First-principles data

According to r2SCAN+rVV10, VCaF7 (space group #74) has a ρ of 2.55 g/cm3, a formation energy with respect to competing phases of 74 meV atom⁻¹ and an E_coh of 4.82 eV atom⁻¹.

At the DFT (HSE06) level, MnCoO3 (space group #148) (start: HSE06) shows an Eg (HSE06 starting point for G₀W₀) of 2.36 eV.

According to r2SCAN meta-GGA, CdLaLiAs2 (space group #164) has a ρ of 5.63 g/cm3, a formation energy with respect to competing phases of 27 meV atom⁻¹ and an E_coh of 3.53 eV atom⁻¹.

At the r2SCAN+rVV10 level, iron(III) bromide (space group #148) shows a formation enthalpy of -0.68 eV atom⁻¹. Experiment gives FeBr3 (R-3) a formation enthalpy of -268.2 kJ/mol (298 K).

At the r2SCAN+rVV10 level, Hg2PbBr2 (space group #62) shows a cell volume per atom of 30.3 Å3/atom.

At the r2SCAN meta-GGA level, Sc2CoCuSn2 (space group P3m1) shows a formation enthalpy of -0.50 eV atom⁻¹.

At the r2SCAN+rVV10 level, ScAuF8 (space group #12) shows a ρ of 3.91 g/cm3, a formation energy with respect to competing phases of 9 meV atom⁻¹ and an E_coh of 3.80 eV atom⁻¹.

At the r2SCAN+rVV10 level, NiN2H6Br2 (space group #12) shows a formation enthalpy of -0.56 eV atom⁻¹.